Computed values

the reaction star-C4* → CCC* + C* on Ir(211), star-C4: three bare carbon atoms around a fourth by harmonic transition-state theory on rev-vdW-DF2 (remark: this method missed its lab check on barriers) -> log10 of the backward rate constant in s⁻¹ (300 °C, per site at unit coverages) -0.8
metal-insulator-metal stack of monoclinic (010) HfO2 with (001) TiN electrodes and an additional oxygen dose of 7.5 × 10¹⁴ atoms/cm², N atom (bonded to 4 Ti at 1.91 to 2.18 Å; 0.3 Å into the electrode from the electrode's outer plane) in a stack by r²SCAN ΔSCF (remark: atoms' shifts narrowly missed their lab check; one small model of the interface) -> core-level N 1s binding energy (from the Fermi level, calibrated to one measured line) 395.91 eV, core-level N 1s binding-energy shift (relative to the mean line inside the electrode) -1.15 eV
non-crystalline SiO2 with 1 mol of OH per 6 mol of Si (simulation cell Si36O75H6), reaction Si-O + HCl → Si-Cl + H-O of one molecule with one Si-O bond, for cleavage of one 1.61 Å bond selected for a low transition-state energy, where the attacked Si has 4 O neighbors and the departing O has 2 Si neighbors, with an Si–O–Si angle of 140° by rev-vdW-DF2 on r²SCAN+rVV10 geometries (remark: barely checked against measurements; the glass is a bond-switching model; probably about 0.2 eV too low, to judge by coupled cluster on molecules; the highest of 2 saddles; a higher saddle may lie on the way) -> transition-state energy (relative to the free gas and the empty glass) 0.60 eV, activation barrier (from the molecule's lowest state beside the bond) 1.03 eV
the gas-phase dissociative electron attachment e⁻ + 1-C6H12 → CH3CH2CHCH2CHCH2 + H⁻, parent molecule: 1-hexene by CCSD(T)//ωB97X-D3(BJ) (remark: not checked against measurements) -> thermochemical threshold energy at 0 K 3.50 eV
a free-standing (001) film of 6 cation layers cut from polar orthorhombic (Pca21) Hf0.5Zr0.5O2, polar axis c, Hf and Zr in alternate planes, in-plane lattice relaxed, with areas as cut, bare, faces named by its polarization as cut by r²SCAN on r²SCAN+rVV10 geometries (remark: not checked against measurements; the film left that phase as it relaxed, and what it became depends on the search) -> excess energy per surface area (mean of both faces, relative to the crystal) 1.010 J/m², energy relative to the bulk monoclinic (P21/c) phase 333.0 meV per cation, vacuum level at the polarization's positive face minus that at its negative face 0.01 eV
amorphous InGaZnO4 (cooled at 3 K/ps), O atom (bonded to 2 In and 1 Zn; 3.69 Å from the defect) at interstitial H (charge +1; as a hydroxyl; nearest metals Ga at 2.3 Å, Ga at 2.4 Å, In at 2.6 Å, Ga at 3.0 Å and Ga at 3.0 Å) by LAK on r²SCAN geometries (remark: such values missed their lab check; a learned potential made the glass) -> quadrupole coupling C_Q of ¹⁷O 5.63 MHz
hexagonal tantalum disilicide (space group P6_222), cobalt-on-tantalum substitution by RPBE (remark: not checked against measurements; it's magnetic in only some functionals) -> formation energy relative to that of Co's most stable site (extreme Ta-rich limit, where a native defect costs no energy) 2.91 eV, formation energy relative to that of Co's most stable site (extreme Si-rich limit, where a native defect costs no energy) 0.00 eV, formation energy relative to that of Co's most stable site (chemical potentials midway between their two extremes) 0.09 eV
4-atom molybdenum cluster supported on fluorinated α-Al2O3(0001) at a bridging fluorine coverage of 15.3 nm⁻², lowest-energy isomer identified, without surface reaction by r²SCAN+rVV10 (remark: this method missed its lab check) -> binding energy per atom against isolated adatoms (positive if bound) 1.87 eV, energy to detach one atom as an isolated adatom 3.35 eV, energy per atom relative to the bulk metal 3.97 eV, binding energy per atom against free atoms (positive if bound) 2.01 eV, energy to split into adsorbed clusters of 2 and 2 atoms 2.36 eV
isolated system of one neutral beryllium atom and one neutral osmium atom, lowest electronic state found, relative to the separated-atom limit by scalar-relativistic PBE0 (remark: not checked against measurements; lacks spin-orbit coupling, which matters here) -> interaction energy (1.3 Å apart) 7.588 eV, interaction energy (1.4 Å apart) 3.659 eV, interaction energy (1.5 Å apart) 1.160 eV, interaction energy (1.6 Å apart) -0.383 eV, interaction energy (1.8 Å apart) -1.743 eV
the gas-phase dissociation BeBr⁻ → Be + Br⁻ by ωB97M-V//ωB97X-D3(BJ) (remark: not checked against measurements) -> dissociation energy at 0 K 1.12 eV
Al(CH3)3 on Al/Ir-terminated IrAl(110) by rev-vdW-DF2 (remark: a bond is so stretched that an adsorbate may be little more than its pieces; some starts fell apart, so it may be short-lived) -> shortest bond from adsorbate Al to surface Ir 2.52 Å, shortest bond from adsorbate Al to surface Al 3.07 Å, shortest bond from adsorbate C to surface Ir 2.20 Å, Al-C bond length within the adsorbate 1.99 Å
monoclinic zirconium oxide, bismuth-on-zirconium substitution, lowest-energy configuration for each charge state by DFT-r2SCAN (remark: not checked against measurements) -> transition level above valence band (+1/-1) 1.34 eV, pressure coefficient of the transition level's height above the valence band (+1/-1) 30 meV/GPa, pressure coefficient of the transition level's depth below the conduction band (+1/-1) -30 meV/GPa
HCl/Ge(100) at a coverage of 4.7 HCl per nm², starting from the clean p(2×2) buckled-dimer surface, removal of one surface atom as GeCl2(g), cell area 1.28 nm² by r²SCAN+rVV10 (remark: not checked against measurements; a rebuilt layer, which a real surface needn't reach; an upper bound) -> removal energy (at the easiest site found, with any ligands taken from the surface) 2.49 eV
pseudomorphic Fe on Ta(110) by r²SCAN+rVV10 (remark: this method missed its lab check on wetting) -> energy per atom to add monolayer 1 from the unstrained bulk metal (negative if it wets) 0.12 eV, energy per atom to add monolayer 2 from the unstrained bulk metal 0.14 eV, energy per atom to add monolayer 3 from the unstrained bulk metal 0.35 eV, change in surface energy from the first monolayer, against the bulk metal 0.25 J/m², binding energy per atom of the first monolayer against free atoms (positive if bound) 4.76 eV, energy per atom to bury the first monolayer under the substrate's top layer 0.28 eV
clean Rh(111), reaction Br* + H* → HBr (ligand's removal by adsorbed hydrogen; following HBr → Br* + H*), surface supercell of 0.99 nm² by r²SCAN+rVV10 (remark: r2SCAN+rVV10's magnetism here may be an artefact) -> zero-point correction to the reaction energy (to the separated products) -0.02 eV
an extra Ba atom in organosilicate glass (SiCOH) with CH2 as a quarter of its bridges, mean over cells' lowest sites by DFT-r2SCAN (remark: not checked against measurements; the glass is a bond-switching model) -> transition level above valence band (+2/0) 3.27 eV
a-SiO2 substrate with 4.1 Si-CH3 sites per square nanometre, reaction RuO4 → RuO4 (which only trades O with the surface, and is left with no bond to it), surface cell area 1.45 nm², p = 10 Pa by transition-state theory on rev-vdW-DF2//r²SCAN+rVV10 (remark: this method missed its lab check on sticking probabilities; a lower path may exist; a lower, reacted state exists; may include the release of crowding strain; one patch of a glass that a learned potential made; the saddle may be that of another motion; the slab may have a lower form; with estimated vibrations) -> log10 of the rate constant of the reaction from the adsorbed state in s⁻¹ (250 °C) -11.2
a Si dangling bond (backed by two Ge and one O) near the interface of HfO2/SiO2 on Si0.75Ge0.25(001) strained to Si, 0.4 Å into the Si0.75Ge0.25 from interface 4, the lower (001) face of Si0.75Ge0.25 against SiO2, total charge 0, reaction: Si• + HCl → Si-Cl + H by r²SCAN+rVV10 (remark: one path at one site in one model; the released atom ends up bonded, not free; not checked against measurements) -> forward barrier 0.84 eV
reaction of RhCl(CO)2 with SiH4 to form Rh(SiH3)(CO)2 and HCl in the gas phase by ωB97M-V//ωB97X-D3(BJ) (remark: not checked against measurements; the saddle lies below the separated products) -> activation enthalpy at 298 K (from separated reactants, singlet path) 8.9 kJ/mol
monoclinic tetraboron carbide (space group Cm), silicon in an interstitial position by G₀W₀@r²SCAN + r²SCAN relaxation energies (remark: a lower state may be missing; an unsure finite-size correction; the host's gap may be too narrow; not converged with the cell's size; not checked against measurements) -> transition level above valence band (+4/+2) 0.66 eV
Tm-substituted polar orthorhombic ZrO2 with Tm on 12.5% of cation sites and 3.12% of the O sites vacant to compensate it, unstressed, disorder represented by a single Zr28Tm4O62 quasirandom cell by r²SCAN+rVV10 -> volume per cation site 34.39 Å³, mean polar displacement of the anions from their fluorite sites 0.221 Å
clean Ru(0001), C atom (bonded to 2 H and 2 C; 3.7 Å above the adsorbate-free surface's top heavy atom; one of 3 alike) of intact adsorbed HexSH, adsorbate coverage of 0.99 per nm² by r²SCAN+rVV10 (remark: at best metastable, as a reacted form is lower) -> bond length C-H 1.10 Å, bond length C-C 1.52 Å
cubic titanium mononitride (space group Fm-3m), H randomly substituted for N, concentration 12% on the nitrogen sublattice, 5.8 per 100 sites overall by DFT-PBEsol -> typical distance from H to the nearest H 2.99 Å, typical distance from H to the nearest N 2.93 Å, typical distance from H to the nearest Ti 2.07 Å, typical distance from N to the nearest N 2.96 Å, typical distance from N to the nearest Ti 2.06 Å, typical distance from Ti to the nearest Ti 2.90 Å
additional Sb atom in carbon-doped oxide (SiCOH) with one methyl per Si atom, charge state 0, averaged over the lowest-energy site in each cell by DFT-r2SCAN (remark: the glass is a bond-switching model) -> Bader charge of Sb 0.58 e, net spin moment 1 μB